compound  system  functional  remark  reactive adsorption energy from the gas (negative if exothermic) [eV]
SiHMe3 adsorbed on bare GaN(10-10)  coverage 1.01 per nm², reacted: split into SiC2H7 (on N) and CH3 (on Ga), 1 Si-C bond opened  ωB97M-V//r2SCAN+rVV10  not checked against measurements; other products may be lower  -2.84
SiMe3F adsorbed on bare monoclinic HfO2(-111)  coverage 0.76 per nm², reacted: split into SiC3H9 (on O) and F (on Hf), 1 Si-F bond opened  RPBE-D3//r2SCAN+rVV10  not checked against measurements; other products may be lower  -1.70